Calculated properties

[r2SCAN+rVV10] Cs3Tl2Br9 (space group P-3m1): Br 4p-band center vs. VBM (occupied states) = -1.07 eV
[r2SCAN] tetragonal Sc2RuGaC (space group P4/mmm): reflectance trough wavelength = 510 nm, minimum reflectance of the dip = 44 %
[r2SCAN] Ti10CoSnSb4 (space group I422): volume = 17.9 Å^3/atom
[r2SCAN+rVV10 shifted to the HSE06 gap] RbAgMgS2 (space group Cmme): refractive index along the a axis at 589 nm = 2.20, refractive index along the b axis at 589 nm = 2.14, RI at 589 nm (along c) = 2.21
[r2SCAN] YCrOSe2 (space group C2/m): total magnetic moment per atom = 0.00 μB per atom
[r2SCAN] monoclinic VW2Al8 (space group C2/m): average Bader volume of V = 14.8 Å3, average Bader volume of W = 32.3 Å3, average Bader volume of Al = 10.4 Å3
[r2SCAN] orthorhombic CoNi2 (space group Cmcm): hyperbolic spectral bandwidth Δ(ħω) = 0.00 eV, average interband dielectric loss factor ε″ over the 800–2500 nm band = 40
[r2SCAN] monoclinic Ti8NbMo2 (space group C2/m): bulk elastic modulus = 124 GPa
[r2SCAN] YFeB14 (space group Imma) (remark: metallic, and in good metals electrons carry most of the heat): ratio of bulk modulus to shear modulus = 1.11, compressional wave velocity = 11.1 km s⁻¹, shear sound velocity = 7.08 km s⁻¹, average sound speed v_avg = 7.78 km s⁻¹, θ_Debye = 1159 K, minimum lattice thermal conductivity κ_min = 3.5 W m-1 K-1
[r2SCAN] rhombohedral Ba6SnNb4O18 (space group R-3m): basal-plane hole effective mass = 3.4 m_e, hole effective mass along the c axis = 22 m_e
[r2SCAN+U shifted to the HSE06 gap] triclinic BiFeVO5 (space group P-1): static refractive index n(0) = 2.25, high-frequency relative permittivity = 5.05, optical constant n at 589 nm = 2.40, optical birefringence (λ → ∞) = 0.085, refractive-index anisotropy at 589 nm = 0.136, absorption threshold for vertical transitions at α = 1 μm⁻¹ = 2.26 eV
[r2SCAN+U] tetragonal tungsten bronze K2CeTa5O15: rate of change of the band gap with pressure = -14.1 meV/GPa, calculated dE_g/d ln V = 2.55 eV, calculated rate of change of the minimum vertical gap with the natural logarithm of volume = 2.12 eV, bulk modulus of elasticity = 181 GPa